Crystal, System, Functional, Remark, "Surface reaction barrier from the adsorbed reactant, E_act [eV]", Apparent activation energy (TS relative to the separated reactants) [eV], Reverse activation energy from the adsorbed products [eV], "E_a,overall incl. desorption (largest energy increase from any state to a later one) [eV]"
α-cristobalite SiO2(101) with single silanols (one OH per surface Si) at 4.9 per nm², "reaction O-VOCl2* + NH3 → O-VOCl(NH2)* + HCl (co-reactant's ligand exchange; following O-H* + VOCl3 → O-VOCl2* + HCl; the grafted V is bonded to one O of the surface), 1.63 nm² surface cell", RPBE//r2SCAN+rVV10, r2SCAN+rVV10 missed its lab check on barriers, 1.28, 0.96, 0.38, 1.28